{"compound": "Zn24V15SbO64", "space_group": "Cm", "method": "HSE", "computed band gap [eV]": 4.3}
{"compound": "cubic LaPr7Ni8Bi8", "space_group": "F-43m, no. 216", "method": "HSE", "remark": "4f levels left out", "computed band gap [eV]": 0.4}
{"compound": "monoclinic Mg3Si4O10(O2)", "space_group": "Cc, no. 9", "system": "(100) surface", "method": "r²SCAN", "remark": "may be polar", "surface energy [J/m²]": 1.5}
{"compound": "(11-21)-oriented hexagonal LaPtSn surface", "space_group": "P-62m, no. 189", "method": "r2SCAN+rVV10", "surface energy [J/m²]": 1.2}
{"compound": "triclinic Mg7ZnSb8F40", "space_group": "P1, no. 1", "method": "HSE", "computed band gap [eV]": 5.5}
{"compound": "monoclinic Re3Se4Br", "space_group": "P2_1/c, no. 14", "method": "HSE", "computed least direct gap [eV]": 2.22}
{"compound": "tetragonal Zr5Al3", "space_group": "I4/mcm, no. 140", "method": "r²SCAN", "remark": "the magnetic order is undecided", "largest atomic moment [μB]": 0.36, "magnetisation [T]": 0.18, "size of the spin polarisation at Fermi level [%]": 31, "lead of parallel spins over the best other order [meV per magnetic atom]": 0.0}
{"compound": "Ba3In2WO9", "space_group": "P-3m1", "method": "HSE", "computed least direct gap [eV]": 4.02, "computed band gap with spin-orbit coupling [eV]": 3.90, "density [g/cm³]": 7.46, "energy above competing phases [meV/atom]": 9}
{"compound": "(0001)-oriented rhombohedral Sc3TiO6 surface", "space_group": "R-3, no. 148", "method": "r2SCAN+rVV10", "remark": "perhaps lowered by a distortion", "surface energy [J/m²]": 1.5}
{"compound": "(01-14)-oriented trigonal V2Ru3Be surface", "space_group": "P-3m1, no. 164", "method": "r²SCAN", "work function [eV]": 4.3}
{"compound": "(100)-oriented tetragonal Sc2AgGe2 surface", "space_group": "P4/mbm, no. 127", "method": "r²SCAN", "surface energy [J/m²]": 1.3}
{"compound": "MnCo3B4", "space_group": "Pm", "method": "r²SCAN", "shear modulus [GPa]": 142, "Young's modulus [GPa]": 363}
{"compound": "(110)-oriented orthorhombic Ca3Sn2O7 surface", "space_group": "Cmc2_1, no. 36", "method": "r²SCAN", "surface energy [J/m²]": 1.3}
{"compound": "tetragonal ZnIn2Te4 (zinc indium telluride)", "space_group": "I-4, no. 82", "method": "r2SCAN+rVV10", "binding energy of a hydrogen-like donor [meV]": 14.2, "orbital radius of a hydrogen-like donor [Å]": 43.3, "static permittivity that screens a point charge": 11.6}
{"compound": "monoclinic Ba3PdZn2", "space_group": "C2/m, no. 12", "method": "r²SCAN", "bulk modulus [GPa]": 17}
{"compound": "(0001)-oriented hexagonal MnNb3S6 surface", "space_group": "P6_322, no. 182", "method": "RPBE", "remark": "on (0001), next to Mn", "barrier to splitting adsorbed CO2 in RPBE [eV]": 1.51, "barrier to splitting gaseous CO2 in RPBE [eV]": 1.307, "energy of CO2's fragments side by side in RPBE [eV]": 1.01, "transition-state energy for splitting CO2 in RPBE [eV]": 1.31}